Computed values

Crystal; Symmetry; System; Method; Remark; Electron effective mass [m_e]; experiment
NaAlSiSe4; I-4, No. 82; -; DFT-HSE06; -; 0.79; -
K4MgAsP; R3m, No. 160; -; DFT-r2SCAN; -; 0.24; -
Al3B2As5; Imm2, No. 44; in the Ga3B2As5 lattice; DFT-r2SCAN; -; 0.31; -
Cd5Mg2Te7; R3m; -2.4% uniaxial strain along [0001]; DFT-r2SCAN; -; 0.12; -
LiAlTi2O6; Pmm2, No. 25; -; DFT-r2SCAN; doubtful; 2.96; -
perovskite KTO; -; -; DFT-PBEsol; -; 0.39; electron mass 0.69 m_e (perovskite)
Li7TaO6; R3, No. 146; biaxial ε_∥ = +1%, (10-10) plane; DFT-r2SCAN; doubtful; 2.69; -
I3F; Cmc21, No. 36; -; v2-sregTM; doubtful; 0.52; -